First-principles data

PBE predicts that monoclinic CoNiSi₂ (001) (P2₁, no. 4) (13.4 Å film) has a vacuum work function of 4.75 eV.
optB86b-vdW predicts that a (100)-oriented film of Cu₃In₂AlO₆ (about 14 Å thick (on the ordered crystal's own axes), with Se for the outermost O) has a vacuum work function of 4.80 eV.
PBEsol predicts that cubic Fe₃Ge (111) (Pm3̄m, no. 221) (4.1 Å film) has a vacuum work function of 4.83 eV.
r2SCAN gives the (11-20) surface of ZrTiVN3 (P3m1) (7.6 Å film) a vacuum work function of 2.98 eV.
optB88-vdW gives orthorhombic PdAuSn₈ (010) (C222, no. 21) (17.3 Å film) a vacuum work function of 4.22 eV.
r2SCAN gives monoclinic TaWN₂ (010) (Cm, no. 8) (7.6 Å film) a vacuum work function of 3.85 eV.
PBE predicts that rhombohedral FePd (112̄0) (R3̄m, no. 166) (5.4 Å film) has a vacuum work function of 4.41 eV.
PBE predicts that a (111) film of LiZn (about 11 Å thick) has a vacuum work function of 2.81 eV.
RPBE predicts that monoclinic Mn₂Fe₂Co (100) (C2/m, no. 12) (5.7 Å film) has a vacuum work function of 3.56 eV.
PBE predicts that orthorhombic TiCoCu₂ (110) (Pmmm, no. 47) (4.3 Å film) has a vacuum work function of 4.46 eV.
r2SCAN gives orthorhombic PtSi (001) (5.9 Å film) a vacuum work function of 4.88 eV. When PtSi (Pnma) is measured, the work function is 4.97 eV.
PBEsol predicts that a (001)-oriented film of Co₂CuAl (about 8 Å thick (on the ordered crystal's own axes), with In for the outermost Al) has a vacuum work function of 4.39 eV.
PBEsol gives the (101) surface of Zr2Rh (I4/mcm) (10.5 Å film) a vacuum work function of 3.83 eV.
r2SCAN gives orthorhombic Y₂Mn₂AlSb (010) (Amm2, no. 38) (7.9 Å film) a vacuum work function of 3.36 eV.
r2SCAN predicts that a neutral Pd vacancy (V_Pd) in a sheet of PdS₂ (24-atom cell) has a vacuum work function of 5.63 eV.
PBEsol gives a (101̄0)-oriented film of Ta₂C (about 8 Å thick) a vacuum work function of 3.76 eV.
PBE gives rhombohedral PtFe (101̄0) (R3̄m, no. 166) (4.7 Å film) a vacuum work function of 4.92 eV.
PBE gives the (100) surface of LaIrGe3 (I4mm) (6.7 Å film) a vacuum work function of 4.03 eV.
r2SCAN gives orthorhombic AuCuSn₈ (010) (C222, no. 21) (17.4 Å film) a vacuum work function of 4.09 eV.
PBE gives a (010)-oriented film of PdNiGeSi (about 12 Å thick (on the ordered crystal's own axes), with Pt for the outermost Ge) a vacuum work function of 4.94 eV.
LDA predicts that a sheet of vulcanite CuTe (Pmmn) (1 layer) has a vacuum work function of 4.80 eV.
PBEsol predicts that orthorhombic AuCuIn₈ (010) (C222, no. 21) (6.0 Å film) has a vacuum work function of 4.05 eV.
optB88-vdW predicts that a two-dimensional (2D) nanosheet of monoclinic NbWS₂Se₂ (Cm, no. 8) (1 layer) (remark: doubtful) has a vacuum work function of 6.03 eV.
PBEsol gives orthorhombic Hf₂Ti₂NbN₅ (010) (Imm2, no. 44) (6.6 Å film) a vacuum work function of 2.65 eV.